DFT results

[PBEsol] Ti-Pt compound TiPt (#166): electronic DOS in a window of about ±0.2 eV centered on the Fermi energy = 1.339 states/eV per atom, average vF = 3.529 10⁵ m/s, energy relative to the Pmma phase = 366.0 meV/atom
[r2SCAN+rVV10] Sr-Ru-Ga compound SrRu₂Ga₅ (#71), +3% [010]/[100] shear strain: electronic DOS in a window of about ±0.2 eV centered on the Fermi energy = 0.504 states/eV per atom